Simulation summary

Compound & Theory & Remark & Result \\
\hline
Σ51 (551)[1-10] symmetric tilt grain boundary in CsCl-type RhAl & r²SCAN & not checked against measurements & GB energy 1.497 J m-2; excess volume per unit area 0.38 Å \\
the Σ27 (115)[1-10] symmetric tilt grain boundary in rock-salt TiN & GGA-PBEsol & not checked against measurements & GB energy 2.642 J m-2 \\
Σ29 (423)[11-2] symmetric tilt grain boundary in bcc Mo & GGA-PBEsol & the same calculation in r2SCAN missed its lab check & GB energy 2.009 J m-2 \\
the Σ9 (111)/(-1-15)[1-10] asymmetric tilt grain boundary in rock-salt ZrN & GGA-PBEsol & not checked against measurements & GB energy 2.518 J m-2 \\